Simulation summary

compound & space group & theory & result \\
\hline
tetragonal LaCoN3 & P4bm, #100 & hybrid DFT (HSE06) & calculated bandgap 0.00 eV \\
trigonal LiSb4Te7 & P-3m1, #164 & r²SCAN+rVV10 & compression modulus 32 GPa \\